A Zn atom (bonded to 5 O; 3.40 Å from the defect) at interstitial H (charge -1; as a hydroxyl; nearest metals Zn at 2.5 Å, Zn at 2.6 Å, Zn at 2.7 Å, Zn at 2.8 Å and Zn at 2.9 Å) in amorphous Ga-Zn-O with Ga:Zn = 1:5 was studied in LAK on r2SCAN geometries (remark: such values missed their lab check; a learned potential made the glass; metals trap two of the electrons, and in HSE06 such forms are almost never as stable as charge +1; includes a lasting rearrangement of the glass; the sign means little, as η is near 1), where its quadrupole coupling C_Q of ⁶⁷Zn equals -19.8 MHz.
A Zn atom (bonded to 5 O; 3.91 Å from the defect) at an O vacancy holding one H (charge -1; as H on metal; the missing O was bonded to 1 Ga and 2 Zn; nearest metals Zn at 1.5 Å, Ga at 1.6 Å, Zn at 1.9 Å, Ga at 3.2 Å and Zn at 3.2 Å) in amorphous Ga-Zn-O with Ga:Zn = 1:2 was studied in HSE06 on r2SCAN geometries (remark: such values missed their lab check; a learned potential made the glass; metals trap two of the electrons, and in HSE06 such forms are almost never as stable as charge +1), where its quadrupole coupling C_Q of ⁶⁷Zn equals -31.6 MHz.